Q: What does rMS-RPBEl give for TaRu5 (#123)?
A: The D(E) averaged from about 0.2 eV below to about 0.2 eV above EF is 0.949 states/eV per atom.

Q: What does PBEsol give for Lu5C (#166)?
A: The D(E) averaged from about 0.2 eV below to about 0.2 eV above EF is 1.002 states/eV per atom, the Hill shear modulus is 30.79 GPa, the Hill-averaged Young's modulus is 78.18 GPa, the stiffness matrix element C11 is 121.8 GPa, the stiffness matrix element C12 is 39.68 GPa and the stiffness matrix element C13 is 18.64 GPa.

Task: estimate the PBEsol result for Ba2CaNbO6 (#12).
Answer: D(E) averaged from about 0.2 eV below to about 0.2 eV above EF 0.959 states/eV per atom, Hill shear modulus 40.07 GPa, Hill-averaged Young's modulus 107.4 GPa, ν (Hill average) 0.340, longitudinal acoustic velocity (polycrystalline average) 5.441 km s⁻¹ and vt (polycrystal) 2.682 km s⁻¹

Task: estimate the HSE06 result for TiVPd2Si4 (P4/mmm) (remark: doubtful: the cells may be in different spin or electronic states, so their differences needn't come from the stated change).
Answer: D(E) averaged from about 0.2 eV below to about 0.2 eV above EF 0.457 states/eV per atom